Simulation summary

crystal & symmetry & method & electron effective mass [electron masses] \\
\hline
ScBi$_{2}$AlO$_{6}$ & P$\bar{6}$m2 & r²SCAN & 0.32 \\